Simulation summary

According to r²SCAN, for the best-conducting or the mean polarisation, Al1 B2 Fe6 (space group Immm) has an energy of the lowest plasmon for the best-conducting or the mean polarisation of 21.41 eV.

At the r²SCAN level, the (301) Ga2 Mg1 Zr2 surface (space group P4/mbm) shows a surface energy of 1.82 J/m².

According to HSE06, Ba1 Cu1 Sc1 Te3 (space group Cmcm) has a lattice thermal conductivity along a at 300 K by the Boltzmann equation in HSE06 of 2.46 W/(m K), a lattice thermal conductivity along b at 300 K by the Boltzmann equation in HSE06 of 0.96 W/(m K), a lattice thermal conductivity along c at 300 K by the Boltzmann equation in HSE06 of 1.29 W/(m K), a free path beyond which half of the heat is carried at 300 K by the Boltzmann equation in HSE06 of 13.4 nm, a mean lattice thermal conductivity with one isotope of each element at 300 K by the Boltzmann equation in HSE06 of 1.58 W/(m K) and a share of the heat-carrying phonons' scattering that is by four-phonon collisions at 300 K by the Boltzmann equation in HSE06 of 12.1 %.

At the r²SCAN level, In7GaAs8 (space group F-43m) shows an electron-phonon coupling λ with 0.1 holes per atom in r2SCAN of 0.29, a logarithmic mean energy of the phonons that couple with 0.1 holes per atom in r2SCAN of 11.2 meV, a superconducting temperature by anisotropic theory with 0.1 holes per atom in r2SCAN of 0.0 K and a superconducting temperature with 0.1 holes per atom in r2SCAN of 0.0 K.

At the phonons at Γ and the response to a field (r²SCAN+rVV10) level, AgCd2AlS4 (space group I-42m) shows a static permittivity, as AMSET was given it of 8.4 and a polar phonon's effective energy of 35 meV.

At the Boltzmann equation in the hybrid HSE06, with Mg's mass set to 112.4 level, MgGeAs₂ (magnesium germanium diarsenide) (space group I4̄2d) (temperature: 300, mass of: Mg, mass: 112.4) shows a share of the lattice thermal conductivity that is tunnelling between modes at 300 K by the Boltzmann equation in HSE06, with one element's mass changed of 0.98 %, a share of the heat-carrying phonons' scattering that is by four-phonon collisions at 300 K by the Boltzmann equation in HSE06, with one element's mass changed of 9.3 %, a free path beyond which half of the heat is carried at 300 K by the Boltzmann equation in HSE06, with one element's mass changed of 238.3 nm, a lattice thermal conductivity along a at 300 K by the Boltzmann equation in HSE06, with one element's mass changed of 10.17 W/(m K), a lattice thermal conductivity along b at 300 K by the Boltzmann equation in HSE06, with one element's mass changed of 10.17 W/(m K) and a lattice thermal conductivity along c at 300 K by the Boltzmann equation in HSE06, with one element's mass changed of 10.54 W/(m K).

At the r²SCAN level, the (10-11) surface of AuSb (space group P63/mmc) shows a surface energy of 0.43 J/m².

At the r²SCAN level, TiO2 (space group Imma) shows a formation energy of -3.31 eV per atom. As measured, TiO2 (rutile, P42/mnm) has a formation enthalpy of -945 kJ/mol (298.15 K).